Calculated properties

lithium palladium hydride Li4PdH4 in #63
functional: r²SCAN
V/N: 9 A^3/atom

BaHf4S8 in R-3m
functional: r²SCAN
rms group velocity of electrons at the Fermi energy: 4.95 10⁵ m/s
middle plasma frequency divided by the lowest: 4.9

Ca13Mg8Te7O42 in R3
functional: r²SCAN
remark: without LO-TO splitting
highest optical phonon frequency at Γ: 782 cm-1

thorium telluride ThTe3 in #63
functional: rev-vdW-DF2
net magnetic moment μ: 0.0 Bohr magnetons per atom

Y2C2HCl in #8
functional: r²SCAN
mass per unit volume: 4.02 g/cm³
energy above the lowest-energy combination of other phases: 76 meV per atom
cohesive energy Ec: 5.50 eV per atom
N(EF): 0.31 per eV per atom

Au4Sn5 in I4/m
functional: GGA-PBEsol
net magnetic moment μ: 0.0 Bohr magnetons per atom

cesium rubidium palladium phosphide CsRbPdP2 in #63
functional: HSE
calculated minimum direct band gap: 1.85 eV

Hf2BiP in P63/mmc
functional: GGA-PBEsol
room-temperature resistivity: 28 μΩ·cm